DFT results

At the detailed balance with unit sticking on optB88-vdW//rev-vdW-DF2 level, BH2OC(CH3)(CHC(CH3)(O)) adsorbed on the Mo(321) surface (remark: the same calculation in rev-vdW-DF2 missed its lab check on binding energies) shows a log10 of the desorption rate constant in s⁻¹ (200 °C) of -17.5, a log10 of the desorption rate constant in s⁻¹ (300 °C) of -11.1 and a log10 of the desorption rate constant in s⁻¹ (400 °C) of -6.6.
According to detailed balance with unit sticking on rev-vdW-DF2, CH2CCH2* on Ru(0001) (remark: this method missed its lab check on binding energies) has a log10 of the desorption rate constant in s⁻¹ (200 °C) of -9.7, a log10 of the desorption rate constant in s⁻¹ (300 °C) of -5.0 and a log10 of the desorption rate constant in s⁻¹ (400 °C) of -1.7.
At the detailed balance with unit sticking on r2SCAN+rVV10//rev-vdW-DF2 level, MoOCl3 surface species on an MoSi2(112) slab (tetragonal, Si-terminated) (remark: the same calculation in rev-vdW-DF2 missed its lab check on binding energies; some starts fell apart, so it may be short-lived) shows a log10 of the desorption rate constant in s⁻¹ (200 °C) of -15.8, a log10 of the desorption rate constant in s⁻¹ (300 °C) of -9.7 and a log10 of the desorption rate constant in s⁻¹ (400 °C) of -5.5.
At the detailed balance with unit sticking on rev-vdW-DF2 level, HCHO adsorbed on Ir(211) (remark: this method missed its lab check on binding energies) shows a log10 of the desorption rate constant in s⁻¹ (200 °C) of -1.4, a log10 of the desorption rate constant in s⁻¹ (300 °C) of 1.7 and a log10 of the desorption rate constant in s⁻¹ (400 °C) of 3.9.
At the detailed balance with unit sticking on rev-vdW-DF2 level, CH4 adsorbed on Rh(211) (remark: this method missed its lab check on binding energies) shows a log10 of the desorption rate constant in s⁻¹ (200 °C) of 11.2, a log10 of the desorption rate constant in s⁻¹ (300 °C) of 11.5 and a log10 of the desorption rate constant in s⁻¹ (400 °C) of 11.7.